Simulation summary

- 1T-chromium ditelluride: DFT-HSE06 (remark: doubtful: it includes the strain energy of another functional's geometry) formation energy from the elements -0.36 eV per atom
- Na<sub>3</sub>H<sub>2</sub>At (space group I4/mmm, tetragonal): DFT-PBEsol ⟨ε<sub>∞</sub>⟩ 3.853, n<sub>avg</sub> (long-wavelength limit, mean over directions) 1.963, birefringence (n<sub>e</sub> − n<sub>o</sub>) 0.019
- Au<sub>3</sub>NbSe<sub>3</sub>Te (space group R3m, rhombohedral): MS1 V/N 27.7 Å^3/atom
- BaGa<sub>2</sub>H<sub>6</sub> (space group R3m, rhombohedral): r2SCAN+D3(BJ) (remark: doubtful) harmonic mean of the directional hole effective masses 1.163 m_0
- NbAgCu<sub>4</sub> (space group F-43m, cubic): HSEsol computed band gap 0.00 eV
- AuMgBi (space group R-3m, rhombohedral): DFT-PBEsol formation energy from the elements -0.30 eV per atom
- WNi<sub>3</sub>Cd<sub>2</sub> (space group P4/mmm, tetragonal): WC+SOC mean density of states in a window of roughly ±0.2 eV centred on E<sub>F</sub> 0.578 states/eV per atom
- BiSb<sub>3</sub>S<sub>4</sub>Te<sub>2</sub> (space group Cm, monoclinic), -2% uniaxial strain along [010]: rVV10 (remark: without LO-TO splitting) highest optical phonon frequency at Γ 240 cm^-1
- LiNbOsSn (space group F-43m, cubic): MACE-MPA-0+D3(BJ) (machine-learned potential) polycrystalline longitudinal elastic wave velocity v<sub>l</sub> 5.376 km s⁻¹, polycrystalline transverse sound velocity 2.601 km s⁻¹, θ<sub>D</sub> from elastic constants 350.2 K
- La<sub>3</sub>LuCo<sub>4</sub>Si<sub>4</sub> (space group I4mm, tetragonal): DFT-HSE06 V/N 19.5 Å^3/atom
- SrNbNO<sub>2</sub> (space group I4cm, tetragonal), +1% uniaxial strain along [110]: DFT-HSE06 (remark: without LO-TO splitting) highest optical phonon frequency at Γ 962 cm^-1
- RbAgTe (space group P-6m2, hexagonal): DFT-PBEsol V/N 33.5 Å^3/atom
- MgSc<sub>2</sub>HfO<sub>6</sub> (space group R3, rhombohedral): SevenNet-0 (machine-learned potential) (remark: without LO-TO splitting) highest optical phonon frequency at Γ 639 cm^-1
- MgCd<sub>2</sub>BeSe<sub>4</sub> (space group Pm, monoclinic): PET-MAD-S 1.6 (machine-learned potential) softest optical mode frequency at q = 0 (negative if unstable) 35.14 cm^-1
- NaRhS<sub>2</sub> (space group P-3m1, trigonal), +2% uniaxial strain along [11-20], other dimensions held: r2SCAN+D3(BJ)-ATM softest optical mode frequency at q = 0 (negative if unstable) 130.4 cm^-1, ⟨ε<sub>∞</sub>⟩ 9.643, n<sub>avg</sub> (long-wavelength limit, mean over directions) 3.105
- ZnCdSi<sub>2</sub>As<sub>4</sub> (space group I-4, tetragonal): DFT-r2SCAN m<sub>e</sub>* 0.10 m_0
- InSiS<sub>3</sub> (space group P-31m, trigonal): rVV10 m<sub>e</sub>* 0.18 m_0
- D03 Mg3Y (space group Fm-3m): DFT-r2SCAN room-temperature resistivity 13.6 μΩ-cm
- Nb3Co2Cu (space group P-3m1): MS1 computed band gap 0.00 eV
- Ti<sub>6</sub>AgTe<sub>2</sub> (space group P-62m, hexagonal): PET-OMAD-S (machine-learned potential) formation energy from the elements -0.32 eV per atom
- diiron silicide (space group P-3m1, trigonal), +0.5% biaxial strain in the (0001) plane: DFT-PBEsol softest optical mode frequency at q = 0 (negative if unstable) 220.8 cm^-1
- LiBSiO<sub>4</sub> (space group I-4, tetragonal): LAK (remark: doubtful: it includes the strain energy of another functional's geometry) formation energy from the elements -2.81 eV per atom
- Y<sub>2</sub>GaSi<sub>2</sub> (space group P4/mbm, tetragonal): DFT-r2SCAN cell parameter a 6.963 angstrom, lattice parameter c 4.242 angstrom, crystallographic density D<sub>x</sub> 4.905 g cm⁻³, nearest-neighbor distance averaged over all atoms 2.654 angstrom
- ZrSe<sub>2</sub>I<sub>2</sub> (space group C2/m, monoclinic), -1% biaxial strain in the (001) plane: HSE06+D3(BJ) V/N 29.8 Å^3/atom
- 3R-NbSe2 (space group R3m): rVV10 softest optical mode frequency at q = 0 (negative if unstable) 123.1 cm^-1
- Y<sub>5</sub>Pb<sub>2</sub>O<sub>12</sub> (space group C2/m, monoclinic): DFT-PBEsol (remark: without LO-TO splitting) highest optical phonon frequency at Γ 632 cm^-1
- MgZn3O4 (space group Cmmm), -1.6% uniaxial strain along [100]: rigid-ion Morse (force field) V/N 9.1 Å^3/atom
- LiTlZrF<sub>6</sub> (space group P312, trigonal), -3% biaxial strain in the (0001) plane: DFT-PBEsol ΔE vs. the undeformed cell 5.262 meV atom⁻¹, half-trace of the in-plane stress tensor (compression negative) -1.705 GPa
- TaNb (space group Fd-3m, cubic): DFT (LDA) mean density of states in a window of roughly ±0.2 eV centred on E<sub>F</sub> 1.352 states/eV per atom, average band velocity magnitude at E<sub>F</sub> 5.615 10⁵ m/s, arithmetic mean of the Voigt and Reuss shear moduli 57.56 GPa, Young's modulus E in the Hill approximation 158.1 GPa, C<sub>11</sub> 304.8 GPa, C<sub>12</sub> 159.5 GPa
- IrRu3 (space group P63/mmc): HISS mean density of states in a window of roughly ±0.2 eV centred on E<sub>F</sub> 0.636 states/eV per atom
- ZnRhF<sub>6</sub> (space group R-3, rhombohedral): AM05 magnetic moment per atom 0.13 μB/atom
- nickel monoboride (space group Pnma, orthorhombic): DFT-PBEsol cell parameter a 5.421 angstrom, unit cell dimension b 2.959 angstrom, lattice parameter c 3.922 angstrom, crystallographic density D<sub>x</sub> 7.337 g cm⁻³, nearest-neighbor distance averaged over all atoms 1.947 angstrom; vs expt.: NiB (CrB type, Cmcm): density = 7.13 g/cm³